DFT results

Compound; Symmetry; Functional; Rigidity modulus [GPa]; Elastic modulus [GPa]; Poisson's ratio ν; Crystallographic density Dx [g cm⁻³]; Inverse volume compressibility [GPa]; Elastic anisotropy index Aᵁ; observed
B20 CoGe; P213; DFT (r2SCAN); 83.7; 213; 0.27; 9.05; 154; 0.09; CoGe (Ni3Sn4 type, C2/m): density = 8.24 g/cm³ (pycnometric)